Calculated properties

| Formula | Symmetry | System | Method | Remark | Energy relative to the unstrained cell [meV/atom] |
|---|---|---|---|---|---|
| Pb₂HfNbO₆ | P4/mmm | ε_[001] = +1%, uniaxial | revTPSS | doubtful: it includes the strain energy of another functional's geometry | -0.748 |